{"formula": "Mg4HgSeTe4", "sg": "I-4, No. 82", "xc": "hybrid DFT (HSE06)", "heat of formation [eV per atom]": -0.95}
{"formula": "NbV2Au3", "sg": "P4/mmm", "xc": "DFT (PBEsol)", "heat of formation [eV per atom]": -0.02}
{"formula": "ordered AlP0.6As0.4", "sg": "R3m, No. 160", "xc": "DFT (PBEsol)", "heat of formation [eV per atom]": -0.51}
{"formula": "CsBaHgSb", "sg": "F-43m, No. 216", "xc": "DFT (PBEsol)", "heat of formation [eV per atom]": -0.60}
{"formula": "PdPtSb2", "sg": "P-3m1, No. 164", "xc": "AM05", "heat of formation [eV per atom]": -0.46}
{"formula": "TiRhCu2", "sg": "I4/mmm, No. 139", "xc": "SCAN", "remark": "doubtful: it includes the strain energy of another functional's geometry", "heat of formation [eV per atom]": -0.45}
{"formula": "PdSn", "sg": "P6_3/mmc, No. 194", "xc": "RPA@r²SCAN", "heat of formation [eV per atom]": -0.54}
{"formula": "Pb6SnSe7", "sg": "R-3m, No. 166", "xc": "r²SCAN+rVV10", "remark": "doubtful: it includes the strain energy of another functional's geometry", "heat of formation [eV per atom]": -0.64}